Calculated properties

formula, symmetry, system, functional, remark, A_iso(¹³C) [MHz], axial component b of the carbon-13 hyperfine tensor (A∥ = a + 2b) [MHz], spin-up minus spin-down electron count in the atom's Voronoi cell [electrons]
4H-silicon carbide, "P63mc, hexagonal", "Ti_Si-F_i associate, 4H polytype, charge 0, spin 1/2, on the quasi-cubic site of Si, about Cs symmetry, nucleus: C with 4 Si at 1.91 to 1.99 Å and 1 Ti at 2.20 Å, 2.2 Å from the atom with the most spin", PBEsol on HSE06 geometries, this charge is never the stable one, -8.09, 3.68, 0.056
C, Fd-3m, "Be on C's site next to S on C's site, charge -1, spin 1/2, about Cs symmetry, nucleus: C with 4 C at 1.53 to 1.56 Å, 2.48 Å from the atom with the most spin, mean of 2 alike", DD-PBE0 on HSE06 geometries, -, 44.6, 0.66, 0.023